Simulation summary

Calculations on copper chromium disulfide in P63mc with r2SCAN+rVV10 yield a min. optical phonon freq. (Γ point) of 51 cm^-1.
With r2SCAN, we obtain for LiZnTiVN4 in I-4 a V/N of 11.5 Å^3/atom.
Calculations on magnesium germanium nitride in I-42d (temperature: 300) with Boltzmann equation in r2SCAN+rVV10 yield a BTE-calculated mean phonon thermal conductivity κ_ph at 300 K using the r²SCAN functional of 68.70 W/m-K, a vdW-corrected r2SCAN phonon thermal conductivity κ_ph in the direction of poorest heat conduction at 300 K of 66.8 W/m-K, a ratio of maximum to minimum directional lattice thermal conductivity at 300 K from the Boltzmann transport equation with the r2SCAN functional of 1.08, an average frequency-normalised phonon linewidth at 300 K (Boltzmann transport, r2SCAN) of 0.36 % and a ratio of coherence conductivity κ_c to total lattice thermal conductivity κ_L at 300 K (BTE with the r2SCAN functional) of 0.53 %.
With r2SCAN+rVV10, we obtain for LiMg3HgAuAl2O8 in P2/m a volumetric mass density of 6.74 g/cm^3, a formation energy with respect to competing phases of 14 meV atom⁻¹ and a crystal binding energy relative to isolated atoms of 5.10 eV atom⁻¹.
Calculations on K2CdGeSe2S2 in Fmm2 with r2SCANh yield a ΔE_f of -1.01 eV atom⁻¹.
With PBEsol, we obtain for Ni3GaAlGe in P-6m2 an incompressibility of 153 GPa.
Calculations on CsRbInSb2 in Pnma with DD-r2SCANH with r2SCAN's spin-orbit coupling yield a calculated band gap of 1.55 eV.
With r2SCANh, we obtain for ZnAlON in Pca21 a V/N of 10.9 Å^3/atom.